Simulation summary

1. La4Al (I4/m): DFT-r2SCAN ρλ figure of merit along the worst transport axis 19.3 ×10⁻¹⁶ Ω m²
2. AlNi6Mg5 (Immm, #71): DFT-r2SCAN ρλ figure of merit along the worst transport axis 13.6 ×10⁻¹⁶ Ω m², charge-current spin polarization P_j 50 %
3. Zr2TaMo (P4mm): DFT-r2SCAN ρλ figure of merit along the worst transport axis 14.6 ×10⁻¹⁶ Ω m²
4. Ni4DyB (P6/mmm, #191): DFT-r2SCAN ρλ figure of merit along the worst transport axis 26.0 ×10⁻¹⁶ Ω m²
5. EuMgPd (Pnma): DFT-r2SCAN ρλ figure of merit along the worst transport axis 25.7 ×10⁻¹⁶ Ω m², charge-current spin polarization P_j -16 %
6. Rh6Ir2Pt (C2/m): DFT-r2SCAN ρλ figure of merit along the worst transport axis 5.04 ×10⁻¹⁶ Ω m²
7. Pd8Ag2Bi (C2/m): DFT-r2SCAN ρλ figure of merit along the worst transport axis 22.9 ×10⁻¹⁶ Ω m²
8. Al3ReCe2 (P6_3/mmc, #194): DFT-r2SCAN ρλ figure of merit along the worst transport axis 49.8 ×10⁻¹⁶ Ω m²
9. SrCu3Ag2 (P6/mmm): DFT-r2SCAN ρλ figure of merit along the worst transport axis 16.8 ×10⁻¹⁶ Ω m²
10. AuTiSi2 (Cmcm, #63): DFT-r2SCAN ρλ figure of merit along the worst transport axis 26.2 ×10⁻¹⁶ Ω m²
11. PdSr2Si (Amm2, #38): DFT-r2SCAN ρλ figure of merit along the worst transport axis 91.7 ×10⁻¹⁶ Ω m²
12. B8 aluminum monophosphide: DFT-r2SCAN ρλ figure of merit along the worst transport axis 55.1 ×10⁻¹⁶ Ω m²
13. Ni7Ca2P4 (Pmn2_1, #31): DFT-r2SCAN ρλ figure of merit along the worst transport axis 53.8 ×10⁻¹⁶ Ω m²
14. InZnPt6 (P4/mmm, #123): DFT-r2SCAN ρλ figure of merit along the worst transport axis 9.07 ×10⁻¹⁶ Ω m²
15. Au5Ag3 (P-1, #2): DFT-r2SCAN ρλ figure of merit along the worst transport axis 13.6 ×10⁻¹⁶ Ω m²
16. AgNiBa2N (P4/mmm, #123): DFT-r2SCAN ρλ figure of merit along the worst transport axis 32.1 ×10⁻¹⁶ Ω m²
17. AgPd5La2 (I4/mmm, #139): DFT-r2SCAN ρλ figure of merit along the worst transport axis 28.7 ×10⁻¹⁶ Ω m²
18. GaIr2Ni8 (C2/m, #12): DFT-r2SCAN ρλ figure of merit along the worst transport axis 15.5 ×10⁻¹⁶ Ω m², charge-current spin polarization P_j 37 %
19. La2MnC4 (Ibam): DFT-r2SCAN ρλ figure of merit along the worst transport axis 47.8 ×10⁻¹⁶ Ω m²
20. TlSe-type In0.5Ga0.5Se: r2SCAN+rVV10 ρλ figure of merit along the worst transport axis 144 ×10⁻¹⁶ Ω m²
21. Ca3Pt4Ge4 (Immm): DFT-r2SCAN ρλ figure of merit along the worst transport axis 42.2 ×10⁻¹⁶ Ω m²
22. Ga2Ru3Zr (P-3m1, #164): DFT-r2SCAN ρλ figure of merit along the worst transport axis 15.0 ×10⁻¹⁶ Ω m²
23. Tl2K3O4 (C2/c, #15): DFT-r2SCAN ρλ figure of merit along the worst transport axis 335 ×10⁻¹⁶ Ω m²
24. GaTi2Hf (Cmcm, #63): DFT-r2SCAN ρλ figure of merit along the worst transport axis 32.5 ×10⁻¹⁶ Ω m²